Calculated properties

PET-MAD (a learned potential) gives a Σ = 19 (331) copper grain boundary with a substitutional sulfur solute on the expanded site an average segregation energy per defect of -0.13 eV, a grain boundary energy per unit area of 0.76 J/m^2 and an excess volume per unit grain boundary area of 1.37 angstrom.

r2SCAN (VASP, on a learned potential's structure, cutoff ev: 450, mesh ang: 32, semicore: True) gives the S-doped Ru (10-14) GB (model 2, interstitial site 3) an average segregation energy per defect of -2.79 eV.